Calculated properties

Within DFT-r2SCAN, Mg6Au5Ge [Cmmm] is found to have a reflectance (450 nm) of 86 %, a reflectance (550 nm) of 86 %, a reflectance (633 nm) of 86 % and a reflectance (650 nm) of 87 %.